Computed values

According to r2SCAN shifted to the HSE06 gap, Ho2Cu2O5 (Pna21) has a refractive index at long wavelengths of 1.97, an electronic permittivity of 3.89, a refractive index at 589 nm of 2.02, a birefringence at long wavelengths of 0.088, a birefringence at 589 nm of 0.106 and a Abbe number of 26.

According to r2SCAN, Ga1 In2 Sr6 (Fmmm) has an interband ε2 (0.5 eV) of 49, an interband ε2 (0.75 eV) of 39, an interband ε2 (1 eV) of 25, an interband ε2 (1.25 eV) of 17, an interband ε2 (1.5 eV) of 12 and an interband ε2 (2 eV) of 6.2.